MACE-MPA-0 (machine-learned potential) run on Mg3Y2Mn (P4/mmm) finished: polycrystalline shear modulus in the Voigt-Reuss-Hill approximation = 20.77 GPa, modulus of elasticity (Hill average) = 53.00 GPa, elastic constant C11 = 55.24 GPa, elastic constant C12 = 27.56 GPa, elastic constant C13 = 34.98 GPa, elastic constant C33 = 49.38 GPa
SevenNet-l3i5 (machine-learned potential) run on Ba2PtZnN (P4/mmm) finished: polycrystalline shear modulus in the Voigt-Reuss-Hill approximation = 30.23 GPa, modulus of elasticity (Hill average) = 76.19 GPa, elastic constant C11 = 86.30 GPa, elastic constant C12 = 17.89 GPa, elastic constant C13 = 15.65 GPa, elastic constant C33 = 256.5 GPa